Computed values

| Compound | Symmetry | Case | Functional | Remark | Computed band gap [eV] |
|---|---|---|---|---|---|
| delafossite CuAlO2 | R-3m | - | HSE | - | 3.52 |
| Zr₄O₆(OH)₄·H₂O | C2/c, No. 15 | - | DD-r²SCANH with spin-orbit coupling | - | 6.75 |
| LiAlO2 | I41/amd | - | r²SCAN | - | 7.12 |
| DyY3S6 | P21/m | start: r²SCAN | GW (G₀W₀@r²SCAN) | 4f levels left out | 1.77 |
| AgZnInTe₃ | Cm, No. 8 | - | HSE06 with spin-orbit coupling | - | 0.85 |
| Ba₃BeO₄ | R3̄c, No. 167 | - | HSE | - | 4.25 |
| Ag₃Zn | P6̄m2, No. 187 | - | r²SCAN | - | 0.00 |
| Ir3Sb3Te8 | Cmcm | - | r²SCAN | - | 0.00 |
| Rb4Sn2Te7 | C2 | - | HSE | - | 1.79 |
| CsRbSi₂Te₄ | Fmm2, No. 42 | - | HSE | - | 2.41 |
| Pb₈Bi₉Te₉ | Imm2, No. 44 | - | r²SCAN+rVV10 | - | 0.00 |
| PrNiAs₂ | P2₁/m, No. 11 | - | r²SCAN | 4f levels left out | 0.00 |